r2SCAN+U+rVV10 predicts that calcite-type CrBO₃ has a magnetic moment of 0.00 μB/atom.
DD-r2SCANH with spin-orbit coupling gives BaMgHF₃ in Cmc2₁ a DD-r2SCANH minimum direct gap minus fundamental gap of 0.08 eV.